Calculated properties

Within vdW-DF2, the (1 0 0) SrInN surface [#129] (9.6 Å thick film) (remark: doubtful) is found to have a density of states within about 0.2 eV of the Fermi level of 0.264 states/eV per atom.